Computed values

Compound, Space group, System, Method, Remark, Result
Nb2PtNi, #123, "Pd(Ni), site fraction 1/8", r2SCAN, -, substitution energy E_sub -0.29 eV
PuRh2, #227, "neutral V(Pu), supercell size: 24 atoms", r2SCAN, -, N(E) within ~0.4 eV of EF 1.520 states/eV per atom; spin polarisation in the vicinity of the Fermi level 71.23 %; cell spin magnetic moment 31.46 μB; largest local spin magnetic moment μ_spin 5.033 μB
La4HfAs5(1 0 0) slab, #79, 4.7 Å slab, HISS, doubtful: it includes the strain energy of another functional's geometry, E_surf 1.10 J/m^2
Hf2Zr2S3Se5, #6, "Ti(Zr) (next to 1 S and 5 Se), site fraction 1/4", r2SCAN+D3(BJ)-ATM, -, substitution energy E_sub 0.95 eV
ordered InP0.375As0.625, #8, "Pb(In) (site 6 of 6), site fraction 1/16", SCAN+rVV10, -, calculated occupied-unoccupied gap 0.000 eV
Hf2Ga2Al, #127, "Ti(Hf), site fraction 1/16", r2SCAN+SOC, -, N(E) within ~0.4 eV of EF 0.432 states/eV per atom
La3Cr2N6(1 0 1) slab, #139, 11.2 Å slab, r2SCAN, -, calculated band gap Eg 0.00 eV
SrY2F8, C2, "(001) surface, 5.1 Å film", HSE06, -, calculated band gap Eg 8.55 eV
alpha-potassium tetrabromozincate, -, "neutral V(K) (site 1 of 2), supercell size: 28 atoms", PBEsol, -, mean radial displacement of the defect's first coordination shell (positive outward) 0.073 Å; maximum host-atom displacement Δr_max 0.326 Å
La2Ni2GeAs, P-6m2, "neutral Ge-on-As antisite, 24-atom cell, from the pure elements", optB86b-vdW, doubtful: it includes the strain energy of another functional's geometry, energy of formation 1.11 eV
Au6AgIn2, -, "film with its surfaces parallel to the (100) planes, around 9 angstroms thick, outermost indium swapped out for tin", BEEF-vdW, -, N(E) within ~0.2 eV of EF 0.357 states/eV per atom
La2Zn6SiGe, #38, -, HSE06, -, N(E) within ~0.4 eV of EF 0.217 states/eV per atom; G_VRH 60.14 GPa; Hill Young's modulus EH 143.3 GPa; highest phonon frequency at q = 0 for the cell used in the calculation 318.8 cm^-1; Voigt-Reuss-Hill Poisson ratio ν_VRH 0.192; polycrystalline P-wave velocity 4.887 km s⁻¹
Ti4MoIr5, P4/mmm, -, r2SCAN, -, E_form -0.78 eV atom⁻¹
Pb2TeS, Pmmm, -, GAM, -, volume 33.7 Å3/atom
Pt3Sn2SeS9, #8, "atomically thin sheet, number of layers: 2", r2SCAN+D3(BJ), doubtful, electron affinity χ 4.88 eV
Al5PAsSb3(0 1 0) slab, #44, 8.4 Å slab, HSE06, -, ionization potential 5.24 eV
Ag4Zn(1 0 0) slab, #12, 9.5 Å slab, HSEsol, -, work function φ 3.99 eV
Pd2Ag7, #162, "In(Ag) (next to 10 Ag and 2 Pd), site fraction 1/21", r2SCAN+D3(BJ)-ATM+SOC, doubtful: it includes the strain energy of another functional's geometry, substitution energy E_sub -0.24 eV
BaAgBiS3, #11, "neutral Ba(Bi), supercell size: 24 atoms", PBEsol, doubtful, cell spin magnetic moment 0.249 μB; largest local spin magnetic moment μ_spin 0.040 μB
BaSr2Ca3, #123, "Y(Sr), site fraction 1/8", MS1, doubtful: it includes the strain energy of another functional's geometry, substitution energy E_sub 0.61 eV
NiAs-type titanium monosulfide, -, "Li(Ti), site fraction 1/18", HSE06, -, N(E) within ~0.4 eV of EF 0.475 states/eV per atom
CsAuS2, #127, -, r2SCAN, -, volume 29.6 Å3/atom
Zr11TiPdIn3, #99, -, r2SCAN, -, N(E) within ~0.4 eV of EF 1.007 states/eV per atom
SrCa2Te3, #164, -, HSE06, -, cell parameter a 4.585 Å; lattice constant c 11.23 Å; density 4.471 g/cm3; ⟨dNN⟩ 3.223 Å; shortest interatomic distance 3.204 Å
Sr3Ag8Sn, #8, "neutral V(Ag) (site 1 of 4), supercell size: 36 atoms", r2SCAN, -, mean radial displacement of the defect's first coordination shell (positive outward) 0.139 Å; maximum host-atom displacement Δr_max 0.584 Å
B2 NiMn, Pm-3m, "Pb substituting for Mn, 1 in 16", MVS, -, N(E) within ~0.4 eV of EF 0.504 states/eV per atom; spin polarisation in the vicinity of the Fermi level -40.16 %; cell spin magnetic moment 70.73 μB; largest local spin magnetic moment μ_spin 3.834 μB
La3Bi7, Cmmm, "(100) surface, 9.7 Å film", HSE06, doubtful: it includes the strain energy of another functional's geometry, E_surf 0.42 J/m^2
ordered Si0.5Ge0.25Sn0.25(1 0 0) slab, #40, 8.0 Å thick hydrogen-passivated film, HLE17, -, calculated band gap Eg 1.50 eV
HfSTe, #156, -, HSE12s, -, calculated band gap Eg 0.30 eV
Ag3Cu7(1 1 0) slab, #123, 8.0 Å slab, r2SCAN, -, E_surf 1.36 J/m^2
BiPS, #62, -, MACE-MPA-0 (machine-learned potential), doubtful: it relaxed to a cell whose proportions differ from the given one's by over 8%, E_form -0.12 eV atom⁻¹
LaPdCuSn2(0 1 0) slab, #11, 13.4 Å slab, HSE06, -, calculated band gap Eg 0.00 eV